Crystal  Space group  Method  ΔHf [eV per atom]  lab value
CsN18Y18  P4/mmm  r2SCAN+rVV10  -1.9  -
Ba2O7Sr2  Pmma  r2SCAN+rVV10  -2.3  -
RbLiScHfO3N  Pmma  r2SCAN+rVV10  -2.7  -
Si6C6H7  Cc  DFT-r2SCAN  -0.2  -
GeSiV  P3212  DFT-r2SCAN  -0.3  -
CCr2Ge  Cmcm  DFT-r2SCAN  0.1  -
FeSi  Pm-3m  DFT-r2SCAN  -0.3  FeSi (P213): formation enthalpy -19 kcal/mol, or -0.412 eV/atom (298 K)
AuK2  P63/mmc  r2SCAN+rVV10  -0.1  -
MgAl2Se4  R-3m  HSE06+D3  -1.1  -
CHf3N  R3m  DFT-r2SCAN  -1.3  -
CuPt4  P-3m1  DFT-r2SCAN  0.0  -
BiGeTe3  Cmc21  optB86b-vdW  -0.1  -
CCu5Ge5O18Zn  P1  r2SCAN+U  -1.4  -
Al4Mo2O9  P-3c1  DFT-HSE06  -2.7  -
Ba3Bi3Sc  Cmce  r2SCAN+rVV10  -1.1  -
Al2BeCu2MgSe2Te4  P2  DFT-HSE06  -0.7  -